First-principles data

With HSE, we obtain for Ca1 O8 P2 Ti1 (C2/m, No. 12) (+3.6% isotropic strain within the (100) plane) a calculated band gap of 3.99 eV. Calculations on GaNaSSe (#156) with HSE06+D3(BJ) yield a calculated band gap of 0.00 eV.